Calculated properties

formula	space group	case	theory	remark	result
surface Cl-transfer reaction Al(CH3CH(CH2)CH3)2* + ZrCl4* → Al(CH3CH(CH2)CH3)2Cl* + ZrCl3* on ZrAl3(110) (D023 structure, Al-terminated)	-	-	rev-vdW-DF2	further bonds break past the saddle	stretched Zr-Cl bond length in the TS geometry (bond breaking) 3.45 Å; aluminum-chlorine distance in the activated complex (bond being formed) 3.52 Å; TS imaginary mode frequency with a frozen slab (absolute value) 75 cm^-1; transition-state net Bader charge of the adsorbate -2.09 e; ΔZPE‡ (forward) -0.01 eV
gaseous Nb(SH)	-	name: (sulfanyl)niobium	binary-encounter-Bethe (BEB) theory on G0W0 levels//ωB97X-D3(BJ)	not checked against measurements	peak electron-impact TICS 12.2 Å²; electron energy E_max at peak ionization cross section 54 eV
amorphous HfO2 with 6.7 F atoms/nm²	-	C atom (bonded to 3 H and C) of intact adsorbed EtSH, coverage 0.84 per nm²	r2SCAN ΔSCF on r2SCAN+rVV10 geometries	its lab check passed, but had no case like this; one small patch, and a learned potential made the glass; the surface is metastable, as it has a lower form	C 1s binding energy (referenced to the vacuum level of the adsorbate-free surface, calibrated to one measured line) 290.62 eV
gaseous Te(iPr)F	-	name: fluoro(isopropyl)tellurium	binary-encounter-Bethe (BEB) theory on G0W0 levels//ωB97X-D3(BJ)	this method missed its lab check	peak electron-impact TICS 14.8 Å²
ScF3(100) at its fivefold site	-	ligand transfer F* + Zn(CH3)2 → CH3* + ZnF(CH3), which hands CH3 to a top Sc atom (originally bonded to 5 F), 1.62 nm² cell	RPBE//r2SCAN+rVV10	not checked against measurements; the product has a lower form	E_rxn, isolated reactants to isolated products 2.12 eV
Hacac adsorbed on Al/Cu-terminated η2-CuAl(001) (axes b < c < a)	-	Hacac: acetylacetone (enol)	RPBE//rev-vdW-DF2	the same calculation in rev-vdW-DF2 missed its lab check	adsorption energy E_ads (negative = bound) -1.05 eV; formation energy referenced to gas-phase CH4, H2O and H2 5.07 eV
amorphous Ga-Zn oxide (Ga:Zn = 1:1)	-	Zn atom (bonded to 4 O; 3.99 Å from the defect) at an O vacancy (charge +2; the missing O was bonded to 2 Ga and 1 Zn; nearest metals Ga at 1.9 Å, Zn at 2.0 Å, Ga at 2.7 Å, Ga at 3.3 Å and Zn at 3.4 Å)	r2SCAN	not checked against measurements; a learned potential made the glass; without the cell's charged background, about 0.2 eV higher per unit of positive charge; with the core hole its sign may differ	initial-state Zn 1s core-level binding energy shift relative to the Zn average in the defect-free film -0.58 eV; change in the atom's initial-state Zn 1s binding energy on introducing the defect 0.03 eV
SiCl4 adsorbed on Si-terminated NiSi2(111) precovered with 1.7 PF3 per nm²	-	1.15 nm² cell	RPBE//rev-vdW-DF2	the same calculation in rev-vdW-DF2 missed its lab check on clean surfaces	adsorption energy E_ads (negative = bound) 0.22 eV; change in adsorbate binding energy from the clean surface (positive = weakened, negative = strengthened) -0.01 eV
RuTi	Pm-3m, #221	Li diffusion via vacancies, on Ti's site, paired with a vacancy of Ti, rich limits set by the pure elements or spontaneous vacancies, ignoring other compounds	optB86b-vdW on r2SCAN geometries	the same calculation in r2SCAN missed its lab check; may not be converged with the cell's size; an upper bound; diffusion in real samples may be far faster	activation energy of diffusion with equilibrium vacancies, Ru-rich 5.04 eV; activation energy of diffusion with equilibrium vacancies, Ti-rich 6.57 eV
amorphous Ga-Zn oxide (Ga:Zn = 5:1)	-	O atom (bonded to 3 Ga; 2.67 Å from the defect) at interstitial H (charge -1; as H on metal; nearest metals Ga at 1.6 Å, Ga at 2.7 Å, Ga at 3.2 Å, Ga at 3.2 Å and Zn at 3.4 Å)	HSE06 on r2SCAN geometries	such values missed their lab check; a learned potential made the glass; usually not the lowest form at this charge; includes a lasting rearrangement of the glass	nuclear quadrupole coupling constant C_Q of ¹⁷O 5.29 MHz
wurtzite AlN	P63mc	Zn on Al's site next to a vacancy of Al, net spin 3 μB at charge +1 and 2 μB at charge 0	DD-r2SCAN	the same atoms are lower as another defect; the spin is unsure; may be a broken-symmetry spin state	charge-state transition level (+/0) referenced to the VBM 1.02 eV; charge-state transition level (+/0) under the CBM 5.62 eV
NO on Si0.5Ge0.5(100) whose Si–Ge dimers carry OH on Si and H on Ge, alternating sides along the row	-	coverage 0.82 per nm², intact	r2SCAN+rVV10	one random arrangement of the alloy; at best metastable, as a reacted form is lower in r2SCAN+rVV10	Q_Bader(adsorbate), net -0.17 e; change in vacuum level on adsorption 0.12 eV; adsorbate magnetic moment, Hirshfeld spin analysis, magnitude 0.96 Bohr magnetons
bare Co(0001) slab	-	surface Co atom (bonded to 9 Co, and to O of the adsorbate; 0.1 Å above the adsorbate-free surface's top heavy atom; one of 3 alike) beside intact adsorbed CF3COOH, coverage 1.19 per nm²	PBEsol ΔSCF on r2SCAN+rVV10 geometries	its lab check passed, but had no case like this; about the mean of a spin-split line	Co 2p3/2 binding energy shift relative to the substrate peak -0.22 eV
SiO2	P41212, #92	α-cristobalite structure, in shear on (011) along [100], other stresses relaxed	HSE06 on r2SCAN geometries	past the first instability in r2SCAN; on a coarse k-mesh that may miss the band edges	bandgap at the r2SCAN peak stress 5.00 eV
c-BN	-	migration of the Sb interstitial, path: the lowest for long-range travel, charge +3	r2SCAN	depends on the cell's size; a rival form or path lies close; not checked against measurements	volume of migration, defined as +∂Em/∂p 6.5 Å³; lowest slope of migration energy vs. tensile biaxial strain in the (001) plane among hop orientations -619 meV/%; dE_m/dε for in-plane biaxial strain, (001) plane (ε > 0 in tension, max. over orientations) 145 meV/%; (∂Em/∂ε)_min over orientations, uniaxial stress along [110], tension positive -439 meV/%; maximum strain derivative of the migration barrier over orientations, uniaxial stress along [110] (tensile strain positive) 85 meV/%
clean Si(111) 2×2, adatom/rest-atom reconstructed	-	C atom (in CH3; bonded to 3 H, and to Si of the surface) of reacted GaMe3 (split into C2H6Ga (on Si) and CH3 (on Si)), coverage 0.65 per nm²	PBEsol ΔSCF on r2SCAN+rVV10 geometries	its lab check passed, but had no case like this; the real surface's full reconstruction is left out; other products may be lower	C 1s binding energy (referenced to the vacuum level of the adsorbate-free surface, calibrated to one measured line) 288.92 eV
vitreous La2Si2O7	-	reaction Si-O + HCl → Si-Cl + H-O of one molecule with one Si-O bond, at one 1.69 Å bond picked as typical, with the attacked Si bonded to 4 O, and the leaving O to 2 Si and 1 La at angles of 90° and 135° to the bond	PBE0-D3(BJ) on r2SCAN+rVV10 geometries	a learned potential made the glass	theoretical electronic gap of the cell at k = 0 before the gas molecule enters 6.59 eV; theoretical Eg(Γ) of the cell in the reactant complex 5.99 eV; theoretical zone-center band gap of the reacted supercell 5.97 eV
Si2CN4	Aea2	interstitial Mn	r2SCAN	a lower state may be missing	local magnetic moment on the Mn atom in charge state +1, within its PAW sphere 4.06 Bohr magnetons; local magnetic moment on the Mn atom in charge state 0, within its PAW sphere 3.52 Bohr magnetons; local magnetic moment on the Mn atom in charge state -1, within its PAW sphere 3.68 Bohr magnetons; local magnetic moment on the Mn atom in charge state -2, within its PAW sphere 3.05 Bohr magnetons
4H-SiC	-	Si-site Mg adjacent to a Si-site vacancy, on the quasi-cubic site of Si and the quasi-cubic site of Si, net spin 1 μB at charge -1 and 2 μB at charge -2, in a metastable form at charge -2	HSE06	the same atoms are lower as another defect; may be a broken-symmetry spin state; the spin is unsure; the pair isn't bound at some charges; such barriers missed their lab check, and real ones can be far lower	classical electron capture barrier at charge -1 from the configuration coordinate diagram 1.88 eV; Marcus barrier for electron capture in charge state -1 0.61 eV; Marcus barrier for hole capture in charge state -2 1.01 eV
GaP	-	Ga-site Au, charge -1, spin 1/2, about Cs symmetry, nucleus: P with 4 Ga at 2.36 to 2.38 Å, 3.85 Å from the atom with the most spin, mean of 2 alike	r2SCAN on HSE06 geometries	-	Voronoi spin population of the atom 0.034 electrons
α-Al2O3	R-3c	interstitial Ir, charge +2, spin 1/2, about Ci symmetry, nucleus: Al with 6 O at 1.78 to 2.15 Å, 2.29 Å from the atom with the most spin, mean of 2 alike	r2SCAN on HSE06 geometries	the isotropic part lacks core polarization	²⁷Al Fermi contact coupling A_iso -8.10 MHz; ²⁷Al anisotropic hyperfine constant b (A∥ = a + 2b) 0.86 MHz
bare MgO(100)	-	F atom (in FN; bonded to N, and to Mg of the surface) of reacted NF3 (split into FN (on Mg and O) and 2 × F (on Mg)), coverage 0.71 per nm²	r2SCAN ΔSCF on r2SCAN+rVV10 geometries	not checked against measurements; other products may be lower	initial-state contribution to the fluorine 1s chemical shift from fluorine bonded to nitrogen in NF3 vapour -2.64 eV
amorphous-phase Ga2O3	-	O atom (bonded to 3 Ga; 2.51 Å from the defect) at an O vacancy (charge 0; the missing O was bonded to 3 Ga; nearest metals Ga at 1.4 Å, Ga at 1.5 Å, Ga at 2.8 Å, Ga at 3.2 Å and Ga at 3.3 Å)	r2SCAN	not checked against measurements; a learned potential made the glass; with the core hole its sign may differ	initial-state O 1s core-level binding energy shift relative to the O average in the defect-free film 0.79 eV; change in the atom's initial-state O 1s binding energy on introducing the defect 0.59 eV
bilayer of GaSe-type GaInS2 (S-In-Ga-S from the bottom) on HfSe2 in AbC AccA stacking	-	sites lettered from the bottom, anions in capitals, strained to a common lattice	LDA	not checked against measurements	valence band edge Ev relative to the vacuum above the top surface -5.187 eV; E_CBM − E_vac (top side) -4.941 eV
InGaZnO4	P2/m	N on O's site next to Zn on Ga's site, with its cations ordered, on the O site with 2 Ga + 2 Zn neighbours at a mean 1.99 Å, net spin 2 μB at charge +2 and 1 μB at charge +1, in a metastable form at charge +1	HSE06	one charge is never the lowest (negative U)	charge-state transition level (2+/+) referenced to the VBM 1.88 eV; charge-state transition level (2+/+) under the CBM 1.14 eV
Ru	P63/mmc, #194	random substitution of ruthenium by silver, 6.2 per 100 lattice sites, atoms at rest, averaged over directions	PBEsol + Kubo-Greenwood	-	residual electrical resistivity 25.2 μΩ·cm; ratio of residual resistivity ρ0 to defect content 4.0 μΩ cm per % of sites
intermediate structure of antiparallel bilayer CaI2 halfway between its AbC-AcB and AbC-BaC states	-	sites lettered from the bottom, anions in capitals	rev-vdW-DF2	not checked against measurements; sensitive to the choice of valence shells	relative energy ΔE (reference: AbC AcB stacking) 16.66 meV per unit cell; interlayer distance between facing atomic planes 3.576 Å
non-crystalline In-Zn oxide of metal composition In:Zn = 1:3	-	In atom (bonded to 5 O; 3.26 Å from the defect) at an O vacancy (charge +2; the missing O was bonded to 1 In and 3 Zn; nearest metals Zn at 2.1 Å, Zn at 2.1 Å, In at 2.5 Å, Zn at 2.8 Å and In at 3.3 Å)	HSE06 on r2SCAN geometries	such values missed their lab check, which had only other elements; a learned potential made the glass	¹¹⁵In NMR quadrupolar coupling parameter C_Q -94 MHz
the gas-phase dissociative electron attachment e⁻ + MgCp(SiMe3) → MgCp + SiMe3⁻	-	-	r2SCAN-D4//ωB97X-D3(BJ)	not checked against measurements	Eth (thermochemical, 0 K) 1.54 eV
step Ir(cyclo-CH2CHCHCHCHCH)(MeCp)* → Ir(MeCp)* + cyclo-CH2CHCHCHCHCH* on Ir(100)	-	-	harmonic transition-state theory on optB88-vdW//rev-vdW-DF2	the same calculation in rev-vdW-DF2 missed its lab check on barriers; the barrier may be too low, as DFT didn't follow the whole path	log₁₀(k_−1/s⁻¹), reverse step, per site with θ = 1 for each reacting adsorbate, T = 300 °C -0.5
amorphous phase of In-Ga-Zn-O with 1:1:4 cation stoichiometry	-	O atom (neighbours Ga at 1.89 Å (which has 4 O), Zn at 1.95 Å (4 O), Zn at 2.12 Å (5 O), Zn at 2.17 Å (4 O)), defect-free, quenched sample 5, 1 eV broadening, energy scale calibrated to ZnO's measured peak	LAK with a full core hole on r2SCAN geometries	such values missed their lab check; a learned potential made the glass	O K-edge absorption onset at a cross section of 0.25 Mb 532.27 eV; normalized first moment of the O K-edge XAS spectrum over 528–548 eV 538.43 eV; position of the 1st of 2 absorption peaks at the O K edge 535.4 eV; O K-edge absorption peak energy (2nd of 2 peaks) 536.9 eV
thermal ALD of MoSi2 on Si-terminated hexagonal MoSi2(10-11) from MoBr4, then SiH4, then H2	-	doses: 10 Pa for 2 s then 100 Pa for 10 s then 100 Pa for 10 s, with 5 s purges	a mean-field microkinetic model on optB88-vdW//rev-vdW-DF2 (worse than guessing on published processes)	this model missed its lab check; growth from the precursor alone may be false; some by-products' volatility is assumed; saturation is unsure, as dense layers rebuild the surface; self-limited growth, off the film's composition	net Mo GPC at 100 °C 2.1 atoms/nm²; net Si GPC at 100 °C 0.95 atoms/nm²